Simulation summary

KSb4F13 (I-4), (110) facet, outermost layer a half-occupied layer of K, subsurface F, from the bulk band edges by hybrid DFT (HSE06) -> IP 8.07 eV